Simulation summary

* MoOF3 adsorbed on Mo(111): rev-vdW-DF2 (remark: some starts fell apart, so it may be short-lived) shortest bond between an Mo atom of the adsorbate and an Mo atom of the surface 2.51 Å, minimum bond length from adsorbed-species fluorine to surface molybdenum 2.06 Å, minimum bond length from adsorbed-species oxygen to surface molybdenum 2.07 Å, longest Mo-F bond length in the adsorbate 2.32 Å, d_Mo–O of the adsorbed species 1.98 Å